First-principles data

Q: What does r2SCAN meta-GGA give for an O atom (bonded to 2 In and 1 Ga; 2.87 Å from the defect) at an O vacancy with one H 2.6 Å away (charge -1; as H on metal; the missing O was bonded to 2 In and 1 Ga; the metals nearest to the vacant site are Ga at 1.6 Å, In at 1.9 Å, In at 2.0 Å, Ga at 3.6 Å and In at 3.7 Å) in amorphous ternary oxide containing indium and gallium in a mole ratio of 1 to 1 (remark: not checked against measurements; a learned potential made the glass; metals trap two of the electrons, and in HSE06 such forms are almost never as stable as charge +1; without the cell's charged background, about 0.2 eV higher per unit of positive charge; with the core hole its sign may differ)?
A: The initial-state contribution to the O 1s binding energy shift from the average over O atoms in the defect-free film is -0.01 eV and the initial-state O 1s core-level binding energy shift relative to the same atom in the defect-free structure is -0.12 eV.

Q: What does r2SCAN meta-GGA give for cadmium diffusion by exchange with a vacancy in niobium(IV) carbide (Fm-3m) (replacing niobium, with a niobium-site vacancy as its partner) (remark: not checked against measurements; an upper bound; activation energies built on it missed their lab check)?
A: The migration energy for three-dimensional diffusion is 3.62 eV and the highest saddle-point energy for solute jumps, relative to the most stable solute–vacancy pair is 1.14 eV.

Q: What does rev-vdW-DF2 give for splitting of CH2CCHC* into CH2C* and CHC* on the (111) face of iridium with preadsorbed nitrogen at 3.9 × 10¹⁴ cm⁻² (simulation cell of 1.03 nm² in the surface plane)?
A: The breaking C–C bond length in the transition state is 2.15 Å, the absolute value of the transition-state imaginary frequency, frozen slab is 407 cm-1, the net Bader charge of the adsorbate at the transition state is -0.56 e and the ZPE difference between transition state and initial state is -0.11 eV.

Task: estimate the RPBE on rescaled r2SCAN geometries result for Cl trapped at a vacancy of Ir in IrSi (Pnma) (Cl next to 4 Si and 1 Ir, including the vacancy's formation, Cl taken from Cl2 gas, removed Ir referred to the pure element) (remark: not checked against measurements).
Answer: solution energy E_sol excluding zero-point energy 3.40 eV and solution energy including r2SCAN zero-point energy 3.44 eV